First-principles data

HSE06//r2SCAN+rVV10 run on AlN(10-10), with one OH on each top Al and one H on each top N, after adsorbing 2.2 HCl per nm², removal of one surface atom as NH3(g), 0.93 nm² cell (remark: not checked against measurements; a rebuilt layer, which a real surface needn't reach; an upper bound; the starting surface has a lower form) finished: E_rem, lowest value among the sites found, any ligands sourced from the surface = 1.90 eV
RPBE//r2SCAN+rVV10 run on Si(100)-(2×1):H (one H on each dimer atom) with 5.1 H per nm² replaced by F, removal of one surface atom as SiF2(g), 1.18 nm² cell (remark: not checked against measurements; an upper bound) finished: E_rem, lowest value among the sites found, any ligands sourced from the surface = 3.77 eV
r2SCAN+rVV10 run on 4H-SiC(0001), with one H on each top Si atom, after adsorbing 4.1 HF per nm², removal of one surface atom as CF4(g), 0.98 nm² cell (remark: not checked against measurements; a rebuilt layer, which a real surface needn't reach; an upper bound; on the hexagonally stacked one of this polytype's two terraces) finished: E_rem, lowest value among the sites found, any ligands sourced from the surface = 10.97 eV
rev-vdW-DF2//r2SCAN+rVV10 run on restructured bare (001) surface of monoclinic HfO₂ following exchange of 5.7 oxygen atoms per nm² for 2 F apiece, removal of one surface atom as HfF4(g), 1.05 nm² cell (remark: not checked against measurements; an upper bound) finished: E_rem, lowest value among the sites found, any ligands sourced from the surface = 4.05 eV
RPBE//r2SCAN+rVV10 run on Cu(110) slab, initially bare, with O surface coverage of 8.4 atoms per square nanometre, removal of one surface atom as CuO(g), 0.72 nm² cell (remark: not checked against measurements; a rebuilt layer, which a real surface needn't reach; an upper bound) finished: E_rem, lowest value among the sites found, any ligands sourced from the surface = 3.99 eV
r2SCAN+rVV10 run on chlorine-terminated (100) surface of Si₀.₅Ge₀.₅ in the 2×1 reconstruction, each dimer atom singly capped, following adsorption of 1.6 oxygen atoms per square nanometer, removal of one surface atom as GeCl(g), 1.23 nm² cell (remark: not checked against measurements; a rebuilt layer, which a real surface needn't reach; an upper bound; one random arrangement of the alloy) finished: E_rem, lowest value among the sites found, any ligands sourced from the surface = 4.42 eV
rev-vdW-DF2//r2SCAN+rVV10 run on structurally rearranged OH-functionalized amorphous InGaZnO₄ that has adsorbed 3.4 HF molecules per square nanometer, removal of one surface atom as GaF3(g), 1.16 nm² cell (remark: not checked against measurements; a rebuilt layer, which a real surface needn't reach; an upper bound; one patch of a glass that a learned potential made) finished: E_rem, lowest value among the sites found, any ligands sourced from the surface = 4.06 eV
HSE06//r2SCAN+rVV10 run on structurally rearranged OH-functionalized amorphous Ta₂O₅ that has adsorbed 1.6 HF molecules per square nanometer, removal of one surface atom as H2O(g), 1.27 nm² cell (remark: not checked against measurements; an upper bound; one patch of a glass that a learned potential made) finished: E_rem, lowest value among the sites found, any ligands sourced from the surface = 0.82 eV
r2SCAN+rVV10 run on initially bare Ru(0001), after adsorbing 11.9 F per nm², removal of one surface atom as RuF(g), 0.76 nm² cell (remark: not checked against measurements; an upper bound) finished: E_rem, lowest value among the sites found, any ligands sourced from the surface = 6.88 eV
RPBE//r2SCAN+rVV10 run on Al(100) slab, initially bare, with Cl surface coverage of 6.3 atoms per square nanometre, removal of one surface atom as AlCl(g), 1.27 nm² cell (remark: not checked against measurements; a rebuilt layer, which a real surface needn't reach; an upper bound) finished: E_rem, lowest value among the sites found, any ligands sourced from the surface = 1.47 eV
RPBE//r2SCAN+rVV10 run on Pt(111) slab, initially bare, with I surface coverage of 1.2 atoms per square nanometre, removal of one surface atom as Pt(g), 0.80 nm² cell (remark: not checked against measurements; an upper bound; r2SCAN+rVV10's magnetism here may be an artefact) finished: E_rem, lowest value among the sites found, any ligands sourced from the surface = 5.57 eV
rev-vdW-DF2//r2SCAN+rVV10 run on hydroxylated rutile SnO2(110), with 4.7 terminal OH and 4.7 bridging OH per nm², after adsorbing 4.7 HF per nm², removal of one surface atom as H2O(g), 1.29 nm² cell (remark: not checked against measurements; an upper bound; sensitive to the slab's thickness) finished: E_rem, lowest value among the sites found, any ligands sourced from the surface = 0.91 eV